First-principles data

Compound, Space group, Case, Method, Result
cubic ordered In0.25Ga0.75N, "P-43m, cubic", -, PBE, mean atomic volume 12.8 Å^3/atom
rhombohedral Pb1 Se2 Sn1 Te1, "R3m, rhombohedral", "bromine substitutional on tellurium, 1 in every 7 substituted", r2SCAN+rVV10, "near-Fermi-level density of states (DOS, window half-width ≈ 0.4 eV) 0.417 states/eV per atom"